| formula | theory | remark | activation energy Ea (reference: reactants adsorbed separately) [eV] |
|---|---|---|---|
| surface step C2H4* + O* → CH2CH* + OH* on the (10-11) face of ruthenium | rev-vdW-DF2 | this method missed its lab check | 1.13 |
| surface reaction Al(CH3)3Br(ads) + MoO2Br(ads) → Al(CH3)2Br(ads) + MoO2(CH3)Br(ads) on Mo(110) | r2SCAN+rVV10//rev-vdW-DF2 | the same calculation in rev-vdW-DF2 missed its lab check; an adsorbate has partly split; a pose with a barely broken bond is lower; the path may rise further; only an estimate, as no saddle converged; a reactant or product has no intact minimum; further bonds break past the saddle | 1.12 |
| surface step CNC(CH3)NC* + O* → CNC(CH2)NC* + OH* on the (111) face of rhodium | optB88-vdW//rev-vdW-DF2 | the same calculation in rev-vdW-DF2 missed its lab check | 1.59 |